Q: What does SevenNet-0 (machine-learned potential) give for a freestanding sheet of WReMoS6 (remark: doubtful: the cell and its end members may not have kept one structure)?
A: The ΔE_mix vs. isostructural 2D WMo2S6 and 2D WRe2S6 is 6.971 meV atom⁻¹.